Within GFN1-xTB (tight binding), a neutral S vacancy (site 4 of 4) in TiMo3S8 (P-6m2) (36-atom cell) is found to have a near-Fermi-level density of states (DOS, window half-width ≈ 0.4 eV) of 0.264 states/eV per atom. The neutral vacancy (V$_{\mathrm{Mg}}$) in hexagonal close-packed Mg (periodic cell with 36 atoms) was studied in DFT-r2SCAN, where its near-Fermi-level density of states (DOS, window half-width ≈ 0.4 eV) equals 0.369 states/eV per atom. F substituting for O in IrO2 (P42/mnm) (1 in 16) was studied in DFT-PBE, where its near-Fermi-level density of states (DOS, window half-width ≈ 0.4 eV) equals 0.484 states/eV per atom. The neutral C vacancy (V$_{\mathrm{C}}$) (site 6 of 6) in trigonal TaSiC$_{2}$ (P3m1, #156) (periodic cell with 36 atoms) was studied in DFT-PBEsol, where its near-Fermi-level density of states (DOS, window half-width ≈ 0.4 eV) equals 0.307 states/eV per atom. GaAl5AsP5 (Cm) was studied in DFT (LDA), where its near-Fermi-level density of states (DOS, window half-width ≈ 0.4 eV) equals 0.241 states/eV per atom. Within DFT-r2SCAN, neutral Al on the Ni site (Al$_{\mathrm{Ni}}$) in orthorhombic Al$_{2}$NiCo (Pmma, #51) (periodic cell with 32 atoms) is found to have a near-Fermi-level density of states (DOS, window half-width ≈ 0.4 eV) of 0.454 states/eV per atom. Ga substituting for Si (14-fold site) in TiTaSi4 (F222) (1 in 24) was studied in DFT-r2SCAN, where its near-Fermi-level density of states (DOS, window half-width ≈ 0.4 eV) equals 0.250 states/eV per atom. Within DFT-PBEsol, rhombohedral MoW$_{2}$N$_{3}$ (R32, #155) is found to have a near-Fermi-level density of states (DOS, window half-width ≈ 0.4 eV) of 0.534 states/eV per atom. Within DFT-r2SCAN, an As dopant on a Ge site (As$_{\mathrm{Ge}}$) in cubic Si$_{4}$Ge$_{3}$C (P$\bar{4}$3m, #215) (1 out of 24) is found to have a near-Fermi-level density of states (DOS, window half-width ≈ 0.4 eV) of 0.078 states/eV per atom. Within DFT-PBEsol, rhombohedral MoZr$_{3}$C$_{4}$ (R$\bar{3}$m, #166) is found to have a near-Fermi-level density of states (DOS, window half-width ≈ 0.4 eV) of 0.269 states/eV per atom. A Ni dopant on an Ag site (Ni$_{\mathrm{Ag}}$) (site 1 of 2) in tetragonal Ag$_{3}$Li (I4/mmm, #139) (doped with 4.17% nickel) was studied in DFT-PBE, where its near-Fermi-level density of states (DOS, window half-width ≈ 0.4 eV) equals 0.330 states/eV per atom. hexagonal Rh$_{6}$B$_{2}$Sn$_{5}$ (P$\bar{6}$2m, #189) was studied in DFT (LDA), where its near-Fermi-level density of states (DOS, window half-width ≈ 0.4 eV) equals 0.312 states/eV per atom. 2H-Ag was studied in r2SCAN+rVV10 (remark: doubtful: the k-mesh, or the interpolation on it, may be too coarse), where its near-Fermi-level density of states (DOS, window half-width ≈ 0.4 eV) equals 0.269 states/eV per atom. Within DFT-PBE, the neutral B vacancy (V$_{\mathrm{B}}$) (site 1 of 3) in omega-WB$_{2}$ (periodic cell with 48 atoms) is found to have a near-Fermi-level density of states (DOS, window half-width ≈ 0.4 eV) of 0.297 states/eV per atom. L12-ordered PtFe$_{3}$ was studied in optB86b-vdW, where its near-Fermi-level density of states (DOS, window half-width ≈ 0.4 eV) equals 1.282 states/eV per atom, its near-E$_{F}$ spin polarization equals -27.18 % and its max. atomic spin moment m$_{s}$ equals 2.572 μB. Experiment gives it an ordered moment of 2.7 μB (Cu3Au type, for Fe, 4.2 K, atomically ordered). The neutral Ti vacancy (V$_{\mathrm{Ti}}$) in B2 RuTi (periodic cell with 32 atoms) was studied in DFT-r2SCAN, where its near-Fermi-level density of states (DOS, window half-width ≈ 0.4 eV) equals 0.342 states/eV per atom.